Relaxed structures from a DFT study of interstitial O near the interface of SiO2 on the polar faces of GaN

They can include metastable forms and reference structures, such as a clean host or a free molecule. Learned potentials proposed many of the starting structures, and made any amorphous part.

A periodic cell (Ga79H6N75O74Si33, charge +2), relaxed in r2SCAN:
267
Lattice="11.4786 0 0 -0.4415 11.4701 0 0.483 -0.349 25.1699" pbc="T T T"
N 2.301 8.844 0.42
N 8.449 7.218 0.494
N 4.591 11.109 0.587
N 9.36 4.221 0.721
N 6.233 4.893 0.737
N 3.207 5.732 0.707
N 0.111 6.472 0.701
N 5.4 8.008 0.67
N 1.896 0.453 0.83
N 10.72 9.534 0.796
N 7.719 10.36 0.825
N 10.351 1.129 0.859
N 7.167 1.927 0.873
N 0.982 3.464 0.857
N 4.091 2.732 0.959
Ga 8.993 2.395 1.173
Ga 7.979 5.472 1.237
Ga 1.872 7.067 1.236
Ga 10.247 7.72 1.23
Ga 4.064 9.345 1.188
Ga 6.749 0.106 1.341
Ga 3.721 0.882 1.317
Ga 7.178 8.56 1.296
Ga 1.033 10.081 1.292
Ga 2.739 4.004 1.424
Ga 11.111 4.749 1.354
Ga 4.974 6.212 1.359
Ga 0.573 1.683 1.474
Ga 5.86 3.202 1.496
Ga 9.464 10.841 1.456
N 9.138 2.059 3.2
N 7.967 5.643 3.241
N 1.894 7.051 3.233
N 10.245 7.728 3.233
N 4.077 9.31 3.2
N 6.737 0.119 3.325
N 3.691 0.897 3.317
N 11.119 4.739 3.342
N 4.951 6.262 3.308
N 7.139 8.587 3.259
N 1.025 10.06 3.266
N 0.598 1.647 3.404
N 5.821 3.229 3.421
N 2.706 3.984 3.364
N 9.433 10.681 3.379
Ga 3.19 5.773 3.95
Ga 0.152 6.544 3.907
Ga 8.466 7.385 3.935
Ga 5.388 8.053 3.922
Ga 2.348 8.811 3.926
Ga 10.781 9.452 3.947
Ga 1.948 0.351 3.962
Ga 4.006 2.699 3.998
Ga 0.953 3.452 4.01
Ga 9.354 4.668 4.01
Ga 6.273 5.034 3.991
Ga 7.626 10.322 3.976
Ga 4.506 11.04 3.954
Ga 10.466 0.859 4.061
Ga 6.823 1.817 4.124
N 8.91 2.838 4.156
N 1.902 0.377 5.913
N 4.057 2.702 5.945
N 0.96 3.455 5.933
N 6.309 5.009 5.933
N 3.216 5.76 5.895
N 0.131 6.536 5.877
N 8.497 7.314 5.9
N 5.416 8.053 5.894
N 2.349 8.832 5.887
N 10.759 9.541 5.899
N 7.629 10.337 5.926
N 4.539 11.087 5.915
N 10.322 1.093 5.953
N 7.097 1.908 5.98
O 9.398 4.454 5.991
Ga 8.941 2.39 6.386
Ga 1.917 7.057 6.526
Ga 6.731 0.094 6.62
Ga 3.65 0.892 6.574
Ga 0.61 1.655 6.596
Ga 5.813 3.249 6.608
Ga 2.735 3.997 6.576
Ga 11.241 4.788 6.602
Ga 4.959 6.287 6.593
Ga 10.271 7.797 6.568
Ga 7.163 8.572 6.596
Ga 4.102 9.312 6.592
Ga 1.02 10.079 6.596
Ga 9.415 10.771 6.586
Ga 7.968 5.629 6.676
N 8.926 2.476 8.345
N 1.926 7.054 8.444
N 6.759 0.14 8.546
N 3.64 0.905 8.514
N 0.606 1.67 8.53
N 5.831 3.242 8.523
N 2.706 4.013 8.505
N 11.141 4.728 8.495
N 4.98 6.28 8.545
N 10.256 7.803 8.506
N 7.188 8.562 8.548
N 9.429 10.806 8.511
N 8.019 5.527 8.582
N 4.123 9.323 8.553
N 1.014 10.095 8.564
Ga 10.255 1.187 9.003
Ga 0.16 6.542 9.039
Ga 7.174 1.962 9.119
Ga 4.035 2.729 9.095
Ga 9.364 4.217 9.12
Ga 0.973 3.455 9.226
Ga 3.204 5.777 9.206
Ga 8.51 7.306 9.244
Ga 5.449 8.036 9.239
Ga 2.336 8.803 9.174
Ga 10.75 9.548 9.245
Ga 7.67 10.342 9.202
Ga 4.535 11.136 9.165
Ga 1.906 0.398 9.262
Ga 6.242 4.994 9.284
N 10.216 1.197 10.875
N 0.223 6.533 10.889
N 3.977 2.767 10.967
N 9.347 4.211 11.05
N 7.126 1.967 11.064
N 3.219 5.771 11.12
N 2.372 8.806 11.114
N 7.735 10.371 11.133
N 4.529 11.159 11.132
N 0.889 3.434 11.225
N 8.505 7.279 11.199
N 5.478 8.059 11.245
N 1.923 0.417 11.296
N 6.209 4.962 11.268
N 10.786 9.494 11.268
Ga 4.124 9.35 11.533
Ga 11.095 4.85 11.62
Ga 6.799 0.174 11.718
Ga 0.415 1.574 11.731
Ga 8.915 2.427 11.674
Ga 5.716 3.122 11.746
Ga 10.347 7.598 11.716
Ga 9.53 10.922 11.69
Ga 3.745 1.059 11.783
Ga 2.709 4.006 11.822
Ga 8.013 5.453 11.785
Ga 1.892 7.007 11.819
Ga 7.264 8.624 11.919
Ga 1.092 10.045 11.946
Ga 4.907 6.272 11.989
O 10.614 6.05 13.058
O 10.971 0.37 13.17
O 4.891 2.046 13.211
H 2.717 3.941 13.343
H 1.666 6.937 13.324
O 8.934 2.002 13.43
O 6.653 -0.157 13.452
O 8.181 5.293 13.565
O 7.407 8.94 13.703
O 1.474 9.789 13.682
O 4.813 6.372 13.801
Si 9.829 0.95 14.26
Si 9.597 5.581 14.261
Si 7.085 10.367 14.42
O 8.523 11.123 14.727
Si 4.97 2.438 14.824
O 6.07 3.648 14.865
O 3.18 8.09 14.888
O 10.147 4.25 14.959
Si 2.405 9.509 14.958
O 3.57 10.654 14.954
Si 3.941 6.683 15.134
O 3.515 2.924 15.326
O 2.826 5.498 15.332
O 9.627 6.838 15.275
O 10.592 1.692 15.469
O 5.447 1.213 15.748
O 0.989 3.516 15.681
O 6.122 10.26 15.728
Si 10.904 3.217 15.944
Si 2.501 4.032 15.94
O 7.383 5.85 16.03
Si 4.751 11.094 15.986
Si 6.786 4.324 16.163
O 1.566 9.577 16.322
Si 8.527 6.957 16.446
O 4.796 6.806 16.542
O 7.91 3.301 16.703
O 8.2 8.535 16.66
O 10.52 9.875 16.848
O 5.624 4.454 17.292
O 10.357 3.364 17.476
O 2.635 4.104 17.525
Si 0.507 9.594 17.515
Si 9.043 9.658 17.489
O 4.232 10.818 17.49
O 8.135 10.984 17.68
Si 5.277 5.945 17.856
O 9.127 6.48 17.871
Si 8.825 3.21 18.049
O 0.532 8.163 18.298
O 0.912 10.79 18.552
O 6.61 6.438 18.686
O 8.584 1.827 18.832
Si 2.759 4.869 18.924
O 4.068 5.83 18.917
Si 4.891 -0.175 19.022
Si 8.025 0.323 18.99
O 9.406 9.206 19.013
O 6.435 0.272 19.142
O 8.359 4.368 19.094
Si 8.14 5.975 19.059
O 1.465 5.798 19.21
O 4.005 1.158 19.302
Si 0.999 7.298 19.588
O 2.924 3.666 19.974
O 4.046 10.042 20.001
Si 1.206 -0.132 20.075
O 2.268 8.051 20.249
O 1.647 1.412 20.292
Si 3.129 2.106 20.291
O 8.165 11.087 20.341
Si 9.446 10.109 20.364
O 8.601 6.62 20.463
O 10.713 11.1 20.528
O 11.243 7.136 20.653
Si 2.883 9.382 20.925
O 1.711 10.487 21.072
Si 9.778 7.368 21.282
O 9.477 8.949 21.482
O 3.946 2.198 21.691
O 5.378 0.045 22.291
O 3.259 8.939 22.463
Si 4.848 1.471 22.786
O 9.678 6.75 22.821
O 5.731 8.942 23.391
O 4.909 4.446 23.502
O 11.073 4.55 23.535
O 1.123 7.633 23.498
O 6.059 2.226 23.582
O 8.364 4.395 23.623
O 2.315 5.014 23.56
O 6.974 6.54 23.643
O 1.161 1.194 23.697
Si 2.29 8.691 23.748
Ga 5.598 10.683 23.728
O 7.78 -0.242 23.807
O 9.762 2.191 23.773
O 4.271 6.891 23.785
O 8.292 8.63 23.819
O 9.91 10.621 23.782
Ga 6.598 4.002 23.932
Ga 0.756 5.887 23.888
Si 8.527 7.05 23.911
O 1.619 10.181 23.872
Ga 10.911 0.836 24.03
O 3.74 0.985 23.951
Si 9.788 3.772 24.044
Si 3.766 5.366 24.071
Si 5.731 7.539 24.061
Si 2.335 0.258 24.23
Si 8.439 10.164 24.212
H 11.162 9.29 24.947
H 7.553 1.542 25.016
H 1.47 3.077 25.001
H 4.648 2.415 25.112

A periodic cell (Ga79H6N75O74Si33, charge +1, net moment 1 μB), relaxed in r2SCAN:
267
Lattice="11.4786 0 0 -0.4415 11.4701 0 0.483 -0.349 25.1699" pbc="T T T"
N 2.311 8.865 0.423
N 8.464 7.223 0.494
N 4.6 11.128 0.589
N 9.386 4.2 0.703
N 6.247 4.898 0.729
N 3.228 5.748 0.703
N 0.128 6.503 0.693
N 5.415 8.025 0.676
N 1.9 0.472 0.834
N 1.025 3.482 0.824
N 10.72 9.574 0.805
N 7.724 10.367 0.828
N 10.323 1.2 0.903
N 7.204 1.941 0.894
N 4.114 2.735 0.952
Ga 8.007 5.458 1.224
Ga 1.89 7.081 1.242
Ga 10.259 7.75 1.229
Ga 4.079 9.364 1.202
Ga 3.728 0.895 1.335
Ga 11.146 4.759 1.312
Ga 7.199 8.565 1.308
Ga 1.037 10.103 1.301
Ga 6.761 0.123 1.362
Ga 8.985 2.44 1.415
Ga 2.774 4.012 1.422
Ga 4.999 6.221 1.357
Ga 0.582 1.716 1.471
Ga 5.88 3.204 1.503
Ga 9.46 10.891 1.464
N 8.049 5.529 3.231
N 1.909 7.061 3.233
N 10.257 7.786 3.224
N 4.099 9.332 3.21
N 6.757 0.132 3.327
N 3.691 0.903 3.322
N 11.174 4.744 3.287
N 4.991 6.268 3.305
N 7.19 8.555 3.268
N 1.029 10.082 3.266
N 0.606 1.689 3.394
N 8.967 2.459 3.409
N 5.87 3.209 3.421
N 2.774 3.989 3.36
N 9.421 10.841 3.39
Ga 9.392 4.295 3.8
Ga 3.22 5.783 3.935
Ga 0.135 6.548 3.875
Ga 8.511 7.293 3.915
Ga 5.416 8.063 3.912
Ga 2.357 8.831 3.916
Ga 10.754 9.547 3.929
Ga 1.929 0.383 3.953
Ga 10.325 1.149 3.963
Ga 7.173 1.906 3.973
Ga 4.089 2.689 3.996
Ga 1.011 3.481 3.973
Ga 6.313 5.009 3.963
Ga 7.638 10.331 3.959
Ga 4.551 11.09 3.953
O 9.403 4.383 5.768
N 1.907 0.386 5.912
N 10.326 1.127 5.912
N 7.197 1.935 5.915
N 0.985 3.462 5.912
N 6.322 4.999 5.921
N 3.232 5.76 5.887
N 0.135 6.537 5.852
N 8.514 7.303 5.884
N 5.429 8.05 5.89
N 2.358 8.838 5.881
N 10.76 9.557 5.884
N 7.635 10.34 5.921
N 4.561 11.102 5.92
N 4.094 2.699 5.954
Ga 9.005 2.434 6.286
Ga 11.222 4.775 6.533
Ga 1.923 7.053 6.496
Ga 10.282 7.802 6.536
Ga 9.416 10.795 6.544
Ga 6.767 0.145 6.593
Ga 3.662 0.893 6.559
Ga 0.603 1.666 6.559
Ga 5.88 3.214 6.573
Ga 2.759 3.991 6.555
Ga 8.002 5.598 6.602
Ga 4.979 6.276 6.573
Ga 7.179 8.572 6.571
Ga 4.118 9.319 6.568
Ga 1.023 10.084 6.574
N 9.129 3.02 8.041
N 1.948 7.048 8.423
N 6.679 0.07 8.546
N 3.632 0.896 8.513
N 0.587 1.644 8.513
N 5.846 3.214 8.523
N 2.695 3.993 8.496
N 11.186 4.782 8.452
N 7.985 5.633 8.541
N 4.978 6.256 8.536
N 10.27 7.766 8.486
N 7.165 8.579 8.534
N 4.107 9.285 8.54
N 9.445 10.66 8.492
N 8.739 1.851 8.585
N 1.018 10.081 8.557
Ga 10.348 0.951 9.047
Ga 0.2 6.552 9.016
Ga 4.028 2.723 9.083
Ga 9.398 4.493 9.148
Ga 1.909 0.385 9.243
Ga 0.942 3.443 9.189
Ga 3.205 5.757 9.183
Ga 8.495 7.365 9.218
Ga 5.443 8.016 9.215
Ga 2.337 8.785 9.154
Ga 10.773 9.478 9.232
Ga 7.648 10.341 9.187
Ga 4.486 11.081 9.151
Ga 6.982 1.84 9.271
Ga 6.254 4.98 9.257
N 10.246 1.142 10.901
N 0.218 6.509 10.876
N 3.971 2.751 10.966
N 9.335 4.207 11.034
N 3.212 5.752 11.106
N 2.362 8.781 11.101
N 7.726 10.366 11.14
N 4.507 11.13 11.135
N 7.061 1.938 11.18
N 0.875 3.412 11.207
N 8.501 7.272 11.188
N 5.474 8.042 11.237
N 1.921 0.395 11.292
N 6.201 4.947 11.26
N 10.788 9.463 11.271
Ga 4.111 9.321 11.525
Ga 8.906 2.389 11.608
Ga 11.096 4.828 11.617
Ga 0.427 1.551 11.741
Ga 10.344 7.575 11.701
Ga 9.531 10.878 11.72
Ga 6.767 0.13 11.759
Ga 3.734 1.039 11.774
Ga 5.682 3.126 11.797
Ga 2.695 3.989 11.802
Ga 7.996 5.448 11.78
Ga 1.885 6.986 11.805
Ga 7.256 8.612 11.915
Ga 1.093 10.022 11.934
Ga 4.899 6.26 11.967
O 10.612 6.024 13.054
O 10.98 0.324 13.2
O 4.839 2.032 13.238
H 2.687 3.924 13.327
H 1.662 6.919 13.311
O 8.977 2.007 13.387
O 6.158 11.268 13.487
O 8.169 5.287 13.56
O 7.406 8.926 13.706
O 1.483 9.779 13.673
O 4.805 6.351 13.787
Si 9.826 0.943 14.249
Si 9.586 5.57 14.252
Si 7.07 10.343 14.436
O 8.494 11.133 14.721
Si 4.946 2.419 14.844
O 6.052 3.63 14.872
O 3.182 8.078 14.878
O 10.125 4.247 14.971
Si 2.405 9.496 14.951
O 3.567 10.641 14.964
Si 3.937 6.667 15.119
O 2.817 5.488 15.322
O 9.614 6.836 15.259
O 3.5 2.912 15.36
O 10.57 1.687 15.472
O 0.972 3.51 15.676
O 5.439 1.198 15.766
O 6.118 10.236 15.756
Si 10.888 3.21 15.945
Si 2.482 4.03 15.942
O 7.374 5.843 16.022
Si 4.746 11.076 15.998
Si 6.776 4.316 16.161
O 1.558 9.554 16.311
Si 8.519 6.952 16.434
O 4.792 6.792 16.528
O 7.903 3.297 16.702
O 8.198 8.533 16.65
O 10.518 9.872 16.848
O 5.619 4.448 17.294
O 10.35 3.359 17.48
O 2.604 4.121 17.525
Si 0.508 9.591 17.512
Si 9.04 9.655 17.486
O 4.219 10.799 17.498
O 8.137 10.986 17.673
Si 5.272 5.943 17.85
O 9.122 6.474 17.857
Si 8.817 3.21 18.05
O 0.531 8.167 18.303
O 0.923 10.795 18.534
O 6.606 6.441 18.675
O 8.575 1.827 18.83
Si 2.75 4.875 18.927
O 4.063 5.833 18.909
Si 4.886 -0.176 19.024
Si 8.021 0.32 18.984
O 9.392 9.199 19.008
O 6.431 0.27 19.127
O 8.351 4.372 19.09
Si 8.139 5.981 19.054
O 1.462 5.805 19.221
O 4.004 1.162 19.286
Si 0.999 7.307 19.598
O 2.924 3.667 19.965
O 4.045 10.049 20.009
Si 1.206 -0.13 20.06
O 2.274 8.057 20.248
O 1.651 1.413 20.277
Si 3.133 2.106 20.285
O 8.158 11.084 20.332
O 8.604 6.635 20.449
Si 9.442 10.111 20.356
O 10.708 11.106 20.488
O 11.241 7.145 20.653
Si 2.883 9.387 20.937
O 1.701 10.484 21.059
Si 9.776 7.375 21.286
O 9.484 8.96 21.477
O 3.959 2.2 21.672
O 5.37 0.049 22.307
O 3.265 8.949 22.465
Si 4.846 1.48 22.79
O 9.674 6.755 22.812
O 5.746 8.965 23.395
O 4.927 4.474 23.487
O 11.077 4.586 23.544
O 2.334 5.045 23.548
O 1.133 7.657 23.488
O 6.059 2.24 23.569
O 9.778 2.228 23.626
O 8.374 4.423 23.634
O 6.982 6.565 23.642
O 1.134 1.202 23.728
O 7.797 -0.234 23.796
O 4.284 6.916 23.788
O 8.326 8.643 23.815
Si 2.3 8.711 23.761
Ga 5.611 10.706 23.753
O 9.924 10.656 23.821
O 3.72 1.022 23.94
Ga 6.609 4.009 23.941
Ga 0.771 5.911 23.892
Si 8.537 7.058 23.919
O 1.636 10.203 23.865
Si 9.8 3.771 24.037
Ga 10.87 0.896 24.084
Si 3.784 5.387 24.07
Si 5.744 7.563 24.07
Si 2.325 0.28 24.24
Si 8.452 10.176 24.224
H 7.663 1.561 25.036
H 1.528 3.077 24.97
H 11.154 9.344 24.958
H 4.675 2.409 25.106

A periodic cell (Ga79H6N75O74Si33, charge -1, net moment 1 μB), relaxed in r2SCAN:
267
Lattice="11.4786 0 0 -0.4415 11.4701 0 0.483 -0.349 25.1699" pbc="T T T"
N 8.473 7.302 0.358
N 2.308 8.845 0.439
N 9.453 4.11 0.51
N 4.597 11.118 0.63
N 6.268 4.884 0.712
N 3.232 5.726 0.728
N 0.105 6.473 0.707
N 5.41 7.996 0.693
N 10.717 9.565 0.83
N 7.721 10.353 0.819
N 1.894 0.464 0.854
N 10.313 1.196 0.883
N 7.192 1.933 0.907
N 1.018 3.474 0.864
N 4.124 2.728 0.981
Ga 8.086 5.445 0.952
Ga 4.078 9.341 1.232
Ga 1.87 7.054 1.265
Ga 10.239 7.725 1.289
Ga 7.209 8.534 1.31
Ga 1.031 10.088 1.33
Ga 6.767 0.117 1.405
Ga 3.722 0.888 1.372
Ga 8.982 2.459 1.404
Ga 11.094 4.74 1.389
Ga 5.014 6.189 1.386
Ga 0.562 1.712 1.504
Ga 5.895 3.211 1.543
Ga 2.764 3.992 1.46
Ga 9.458 10.893 1.484
N 8.876 5.743 2.615
N 1.894 7.064 3.246
N 4.108 9.308 3.235
N 3.677 0.871 3.346
N 11.247 4.71 3.345
N 4.939 6.248 3.328
N 10.327 7.877 3.276
N 7.199 8.512 3.264
N 1.049 10.092 3.288
N 6.764 0.124 3.361
N 0.583 1.676 3.426
N 8.94 2.492 3.362
N 2.792 3.965 3.393
N 9.415 10.877 3.412
N 5.835 3.165 3.455
Ga 9.373 4.324 3.906
Ga 0.112 6.539 3.904
Ga 8.548 7.222 3.881
Ga 5.429 8.028 3.939
Ga 2.353 8.822 3.938
Ga 1.909 0.379 3.978
Ga 10.271 1.209 4.019
Ga 7.201 1.92 4.024
Ga 4.063 2.638 4.028
Ga 1.026 3.464 4.023
Ga 3.16 5.782 3.962
Ga 10.766 9.593 3.968
Ga 7.647 10.298 3.972
Ga 4.554 11.07 3.972
Ga 6.002 4.912 4.199
O 7.711 5.435 4.343
N 1.881 0.375 5.935
N 9.408 4.223 5.923
N 3.179 5.766 5.914
N 0.112 6.528 5.891
N 8.525 7.329 5.917
N 5.416 8.032 5.919
N 2.345 8.828 5.908
N 10.75 9.579 5.924
N 7.626 10.323 5.932
N 4.54 11.084 5.941
N 10.273 1.163 5.971
N 7.162 1.919 5.965
N 4.046 2.658 5.981
N 1.002 3.45 5.957
N 6.103 4.94 6.138
Ga 7.995 5.498 6.433
Ga 8.938 2.467 6.542
Ga 11.143 4.729 6.536
Ga 1.872 7.043 6.519
Ga 10.26 7.803 6.544
Ga 6.755 0.124 6.576
Ga 3.63 0.87 6.578
Ga 0.579 1.667 6.574
Ga 2.742 3.987 6.58
Ga 7.192 8.538 6.576
Ga 4.11 9.304 6.584
Ga 1.01 10.079 6.59
Ga 9.404 10.823 6.551
Ga 5.808 3.148 6.651
Ga 4.899 6.293 6.666
N 6.754 0.124 8.543
N 3.627 0.887 8.534
N 0.592 1.657 8.539
N 8.906 2.441 8.478
N 2.709 4.004 8.527
N 11.134 4.71 8.492
N 8.005 5.499 8.517
N 1.916 7.041 8.453
N 10.253 7.795 8.511
N 9.42 10.806 8.509
N 5.82 3.183 8.584
N 4.948 6.285 8.615
N 7.179 8.551 8.555
N 4.115 9.31 8.567
N 1.006 10.083 8.573
Ga 10.252 1.168 9.026
Ga 0.143 6.516 9.006
Ga 4.021 2.711 9.106
Ga 9.343 4.227 9.102
Ga 4.535 11.122 9.143
Ga 1.89 0.385 9.241
Ga 7.163 1.925 9.163
Ga 0.959 3.452 9.192
Ga 6.257 4.977 9.223
Ga 3.182 5.765 9.224
Ga 8.491 7.256 9.174
Ga 5.449 8.032 9.24
Ga 2.324 8.787 9.158
Ga 10.731 9.536 9.211
Ga 7.663 10.327 9.179
N 10.218 1.175 10.909
N 0.215 6.516 10.874
N 3.959 2.75 10.989
N 7.118 1.941 11.113
N 9.338 4.198 11.058
N 3.199 5.753 11.149
N 2.361 8.789 11.111
N 7.728 10.357 11.134
N 4.523 11.142 11.134
N 0.883 3.419 11.222
N 8.493 7.256 11.18
N 1.914 0.398 11.301
N 6.2 4.946 11.262
N 5.472 8.048 11.265
N 10.777 9.481 11.261
Ga 4.113 9.333 11.507
Ga 11.085 4.831 11.59
Ga 6.789 0.148 11.72
Ga 0.42 1.567 11.712
Ga 8.913 2.415 11.677
Ga 5.708 3.113 11.728
Ga 10.331 7.588 11.656
Ga 9.525 10.899 11.688
Ga 3.731 1.033 11.761
Ga 2.689 3.987 11.829
Ga 8.003 5.436 11.766
Ga 1.869 6.995 11.813
Ga 7.266 8.606 11.9
Ga 1.08 10.027 11.919
Ga 4.904 6.254 11.967
O 10.63 6.014 13.054
O 10.959 0.322 13.202
O 4.882 2.03 13.225
H 1.64 6.952 13.321
O 8.949 2.003 13.449
H 2.676 3.916 13.354
O 6.651 -0.161 13.467
O 8.18 5.271 13.561
O 7.409 8.934 13.7
O 1.47 9.789 13.668
O 4.801 6.35 13.8
Si 9.601 5.566 14.235
Si 9.828 0.931 14.265
Si 7.081 10.354 14.418
Si 4.968 2.424 14.817
O 8.503 11.123 14.767
O 6.064 3.641 14.867
O 3.178 8.089 14.889
Si 2.401 9.508 14.932
O 3.565 10.654 14.945
O 10.14 4.259 14.996
Si 3.93 6.675 15.119
O 9.614 6.843 15.237
O 3.52 2.915 15.344
O 2.811 5.495 15.344
O 10.586 1.681 15.484
O 0.986 3.502 15.703
O 6.11 10.239 15.729
O 5.446 1.207 15.76
Si 2.5 4.022 15.939
Si 10.897 3.206 15.951
O 7.356 5.874 16.007
Si 4.746 11.086 15.976
Si 6.782 4.339 16.144
O 1.562 9.578 16.298
Si 8.517 6.971 16.401
O 4.78 6.808 16.536
O 8.2 8.552 16.626
O 7.916 3.332 16.694
O 10.518 9.902 16.822
O 5.629 4.462 17.285
O 10.357 3.351 17.491
O 2.651 4.091 17.525
Si 0.505 9.605 17.488
Si 9.035 9.685 17.451
O 4.216 10.804 17.479
O 8.126 11.011 17.652
Si 5.274 5.952 17.842
O 9.119 6.485 17.823
Si 8.818 3.227 18.046
O 0.519 8.171 18.263
O 0.929 10.799 18.517
O 6.607 6.46 18.66
O 8.544 1.847 18.822
Si 2.764 4.869 18.917
O 4.077 5.826 18.914
Si 4.869 -0.169 19.006
Si 8.006 0.333 18.97
Si 8.142 6.004 19.028
O 9.389 9.229 18.971
O 6.417 0.268 19.116
O 8.36 4.395 19.084
O 1.471 5.808 19.162
O 4.003 1.184 19.255
Si 1 7.307 19.552
Si 1.201 -0.122 20.042
O 2.921 3.675 19.976
O 4.01 10.07 19.998
O 2.274 8.062 20.191
O 1.66 1.414 20.258
Si 3.139 2.11 20.28
Si 9.447 10.141 20.32
O 8.144 11.089 20.311
O 8.603 6.688 20.402
O 10.687 11.166 20.426
O 11.245 7.131 20.602
Si 2.859 9.381 20.93
O 1.658 10.463 21.046
Si 9.791 7.399 21.245
O 9.552 8.991 21.427
O 3.963 2.171 21.662
O 5.342 0.009 22.334
O 3.234 8.907 22.438
Si 4.833 1.452 22.799
O 9.64 6.802 22.756
O 9.878 2.203 23.386
O 11.043 4.643 23.367
O 6.053 2.212 23.549
O 4.92 4.454 23.496
O 1.14 7.629 23.499
O 5.656 8.971 23.46
O 8.361 4.335 23.567
O 2.325 5.013 23.581
O 6.978 6.601 23.609
O 1.151 1.175 23.719
O 8.242 8.739 23.668
O 7.77 -0.186 23.82
O 4.268 6.887 23.797
Si 8.515 7.177 23.849
Si 2.305 8.682 23.777
Ga 5.593 10.715 23.814
O 9.91 10.668 23.808
Si 9.841 3.722 23.888
Ga 6.604 3.968 23.936
Ga 0.752 5.88 23.923
O 1.674 10.19 23.869
O 3.716 1.026 23.959
Ga 10.879 0.902 24.079
Si 3.777 5.357 24.103
Si 5.72 7.55 24.094
Si 8.434 10.219 24.223
Si 2.33 0.266 24.269
H 1.518 3.076 25.01
H 11.149 9.326 24.983
H 7.617 1.543 25.052
H 4.673 2.397 25.135
